As measured, NbSbO4 (Pna21) has a band gap of 3.1 eV (powder). We ran r2SCANh on stibiocolumbite (NbSbO$_{4}$) and found that its calculated band gap E$_{g}$ is 3.7 eV.